Computed values

isolated neutral Y–Ta atom pair, lowest electronic state found, relative to the separate atoms by scalar-relativistic ωB97M-V (remark: not checked against measurements) => interaction potential at an internuclear distance of 0.8 Å 584.0 eV, interaction potential at an internuclear distance of 0.9 Å 358.7 eV, interaction potential at an internuclear distance of 1 Å 222.9 eV
isolated neutral F–Te atom pair, lowest electronic state found, relative to the separate atoms by scalar-relativistic PBE0 (remark: not checked against measurements) => interaction potential at an internuclear distance of 1.1 Å 43.11 eV, interaction potential at an internuclear distance of 1.2 Å 23.72 eV, interaction potential at an internuclear distance of 1.3 Å 11.96 eV, interaction potential at an internuclear distance of 1.4 Å 4.918 eV, interaction potential at an internuclear distance of 1.5 Å 0.782 eV, interaction potential at an internuclear distance of 1.6 Å -1.569 eV
an isolated pair of neutral Mg and In atoms, lowest electronic state found, relative to the separate atoms by scalar-relativistic PBE0 (remark: not checked against measurements) => interaction potential at an internuclear distance of 0.5 Å 1125.3 eV, interaction potential at an internuclear distance of 0.6 Å 644.4 eV, interaction potential at an internuclear distance of 0.7 Å 396.5 eV, interaction potential at an internuclear distance of 0.8 Å 256.5 eV, interaction potential at an internuclear distance of 0.9 Å 164.0 eV, interaction potential at an internuclear distance of 1 Å 103.5 eV
isolated neutral Li–As atom pair, lowest electronic state found, relative to the separate atoms by scalar-relativistic CCSD(T) (remark: not checked against measurements) => interaction potential at an internuclear distance of 0.1 Å 6987.4 eV, interaction potential at an internuclear distance of 0.125 Å 4861.4 eV, interaction potential at an internuclear distance of 0.15 Å 3528.1 eV, interaction potential at an internuclear distance of 0.2 Å 2008.3 eV, interaction potential at an internuclear distance of 0.25 Å 1238.7 eV, interaction potential at an internuclear distance of 0.3 Å 818.7 eV
isolated neutral Sc–Lu atom pair, lowest electronic state found, relative to the separate atoms by scalar-relativistic Hartree-Fock (remark: not checked against measurements) => interaction potential at an internuclear distance of 2.2 Å 2.179 eV, interaction potential at an internuclear distance of 2.4 Å 0.797 eV
an isolated pair of neutral V and Cr atoms, lowest electronic state found, relative to the separate atoms by scalar-relativistic LDA (remark: not checked against measurements) => interaction potential at an internuclear distance of 0.2 Å 10307.6 eV, interaction potential at an internuclear distance of 0.25 Å 6358.4 eV, interaction potential at an internuclear distance of 0.3 Å 4070.9 eV, interaction potential at an internuclear distance of 0.35 Å 2720.3 eV, interaction potential at an internuclear distance of 0.4 Å 1899.1 eV, interaction potential at an internuclear distance of 0.45 Å 1379.6 eV
an isolated pair of neutral Be and Hf atoms, lowest electronic state found, relative to the separate atoms by scalar-relativistic Hartree-Fock (remark: not checked against measurements; lacks spin-orbit coupling, which matters here) => interaction potential at an internuclear distance of 1.3 Å 12.16 eV, interaction potential at an internuclear distance of 1.4 Å 8.933 eV, interaction potential at an internuclear distance of 1.5 Å 6.812 eV, interaction potential at an internuclear distance of 1.6 Å 5.056 eV, interaction potential at an internuclear distance of 1.8 Å 2.338 eV, interaction potential at an internuclear distance of 2 Å 0.804 eV